Simulation summary

According to AMSET without the carriers' screening of phonons (r2SCAN's bands fitted to HSE06's, with spin-orbit coupling), Bi2SnTe4 (R-3m) has a S (AMSET, n$_{e}$ = 10¹⁹ cm⁻³, T = 600 K) of 28 μV/K, an inverse electron lifetime due to polar phonons in the impurity-free crystal at 600 K of 76.1 per ps, a Fröhlich scattering fraction for electrons in the impurity-free crystal at 600 K of 87 % and a σ (AMSET, n$_{e}$ = 10¹⁹ cm⁻³, T = 600 K) of 396 S/cm.